DFT results

[r2SCAN] Ni3AuZn2 (P4/mmm): absorption of a small sphere in water (400 to 700 nm) = 24 μm²/μm³, absorption of a small sphere in water (700 to 1350 nm) = 4.8 μm²/μm³
[r2SCAN] La3 Pd1 Pt2 Sn3 (#189): absorption of a small sphere in water (400 to 700 nm) = 15 μm²/μm³, absorption of a small sphere in water (700 to 1350 nm) = 3.9 μm²/μm³
[r2SCAN] Al1 Ni6 Zn2 (#189): absorption of a small sphere in water (400 to 700 nm) = 24 μm²/μm³, absorption of a small sphere in water (700 to 1350 nm) = 4.9 μm²/μm³
[r2SCAN] Pu2C3-type Y₂C₃: absorption of a small sphere in water (400 to 700 nm) = 37 μm²/μm³, absorption of a small sphere in water (700 to 1350 nm) = 4.9 μm²/μm³
[r2SCAN] Pd4 Pt1 (#87): absorption of a small sphere in water (400 to 700 nm) = 13 μm²/μm³, absorption of a small sphere in water (700 to 1350 nm) = 2.6 μm²/μm³
[r2SCAN] K3 Nb8 O21 (#193): absorption of a small sphere in water (400 to 700 nm) = 0.65 μm²/μm³, absorption of a small sphere in water (700 to 1350 nm) = 2.1 μm²/μm³
[r2SCAN] Ti6CuC4 (Cmcm): absorption of a small sphere in water (400 to 700 nm) = 13 μm²/μm³, absorption of a small sphere in water (700 to 1350 nm) = 6.5 μm²/μm³
[r2SCAN] Au3 Ca5 (#193): absorption of a small sphere in water (400 to 700 nm) = 59 μm²/μm³, absorption of a small sphere in water (700 to 1350 nm) = 4.4 μm²/μm³
[r²SCAN+rVV10] ordered Ta₂Se₀.₅S₀.₅ (#99): absorption of a small sphere in water (400 to 700 nm) = 16 μm²/μm³, absorption of a small sphere in water (700 to 1350 nm) = 4.3 μm²/μm³
[r2SCAN] Al1 Co3 Zr2 (#194): absorption of a small sphere in water (400 to 700 nm) = 13 μm²/μm³, absorption of a small sphere in water (700 to 1350 nm) = 3.6 μm²/μm³
[r2SCAN] B2 Ru2 Y1 (#139): absorption of a small sphere in water (400 to 700 nm) = 14 μm²/μm³, absorption of a small sphere in water (700 to 1350 nm) = 8.8 μm²/μm³
[r²SCAN+rVV10] Ba3 Bi2 Sb4 (#12): absorption of a small sphere in water (400 to 700 nm) = 14 μm²/μm³, absorption of a small sphere in water (700 to 1350 nm) = 5.5 μm²/μm³